Crystal & Symmetry & Case & Functional & Remark & Result \\
\hline
Hf$_{0.5}$Zr$_{0.5}$O$_{2}$:Ti (12.5 cat%) in the monoclinic P21/c phase & - & epitaxially strained to the (111) plane of the polar phase at -2% biaxial strain, in its own lowest-energy orientation, single Hf$_{14}$Zr$_{14}$Ti$_{4}$O$_{64}$ SQS & r²SCAN+rVV10 & the monoclinic phase is strongly distorted & density 7.636 g cm⁻³; effective frequency of the polar lattice vibrations 296 1/cm \\
elemental ruthenium & P6$_{3}$/mmc & randomly placed Ta atoms on Ru sites, 12.0 defects per 100 lattice sites & DFT (PBEsol) & - & density 13.4 g cm⁻³; relative volume difference from the pristine crystal with the same number of sites (uncertain by 0.5 percentage points or more) 3.7 % \\
wurtzite ZnS doped with 25% Ca on the cation sites & - & stress-free, Zn$_{36}$Ca$_{12}$S$_{48}$ SQS supercell, one configuration & r²SCAN+rVV10 & - & density 3.543 g cm⁻³; effective polar phonon frequency normal to the c axis 244 1/cm; effective polar phonon frequency (∥ c) 223 1/cm \\
solid Mo(C9H14N2)(CO)5 (C9H14N2 has SMILES C=CCN1[C-]=[N+](CC=C)CC1) & - & molecular solid, space group: P21/c, formula units per primitive cell: 4, packing: hypothetical, from the W analog & rev-vdW-DF2 & - & density 1.638 g cm⁻³; unique-axis lattice constant 10.651 angstrom; lowest zone-centre optical phonon wavenumber 27 1/cm \\
Al$_{3}$Ni$_{2}$ & P$\bar{3}$m1 & randomly placed F atoms on Ni sites, defect-to-lattice-site ratio 6.0:100, corresponding to 15% of the nickel positions & DFT (PBEsol) & many defects may have changed form on relaxing & density 4.49 g cm⁻³; relative volume difference from the pristine crystal with the same number of sites (uncertain by 0.5 percentage points or more) 2.2 % \\
amorphous solid Ni$_{60}$Al$_{15}$C$_{25}$ & - & melt-quench amorphous model, starting magnetic order ferromagnetic & DFT (PBEsol) & some light atoms bonded to each other; a learned potential made the glass & density 6.99 g cm⁻³ \\
t-phase ZrO$_{2}$ (space group P42/nmc) with 6.25 cation% Zn and 6.25 cation% Mo & - & stress-free, Zr$_{28}$Zn$_{2}$Mo$_{2}$O$_{64}$ SQS supercell, one configuration & r²SCAN+rVV10 & the tetragonal cell is distorted, and is tetragonal only on average & density 6.003 g cm⁻³ \\
wurtzite AlN doped with 25% Fe on the cation sites & - & stress-free, Al$_{36}$Fe$_{12}$N$_{48}$ SQS supercell, one configuration & r²SCAN+rVV10 & an electronic state is unsure & density 3.733 g cm⁻³ \\
scandium trialuminide & Pm$\bar{3}$m & randomly placed Nb atoms on Sc sites, defect-to-lattice-site ratio 2.9:100, corresponding to 12% of the scandium positions & DFT (PBEsol) & - & density 3.26 g cm⁻³; relative volume difference from the pristine crystal with the same number of sites (uncertain by 0.5 percentage points or more) -1.3 % \\
aluminium & Fm$\bar{3}$m & randomly placed Nb atoms on Al sites, 12.0 defects per 100 lattice sites & DFT (PBEsol) & - & density 3.57 g cm⁻³; relative volume difference from the pristine crystal with the same number of sites (uncertain by 0.5 percentage points or more) 0.1 % \\
amorphous solid Co$_{65}$Ta$_{35}$ & - & melt-quench amorphous model, starting magnetic order ferromagnetic & DFT (PBEsol) & from only two cells; a learned potential made the glass & density 13.4 g cm⁻³ \\
a-InSiZnO_x (In:Si:Zn = 3:1:2) & - & - & DFT (r2SCAN) & a learned potential made the glass; this method missed its lab check & density 5.81 g/cm³ \\
solid Al2Ni(acac)4(OiPr)4 & - & molecular crystal, space group Ccce, 2 formula units per primitive cell & rev-vdW-DF2 & - & density 1.316 g cm⁻³; smallest unit cell dimension 14.418 angstrom; second-shortest cell length 15.062 angstrom; largest unit cell dimension 17.323 angstrom \\
wurtzite ZnO doped with 8.33% Cd on the cation sites & - & (0001) thin film under +1% biaxial strain, one quasirandom Zn$_{44}$Cd$_{4}$O$_{48}$ supercell & r²SCAN+rVV10 & - & density 5.844 g cm⁻³; effective polar phonon frequency normal to the c axis 393 1/cm; effective polar phonon frequency (∥ c) 362 1/cm \\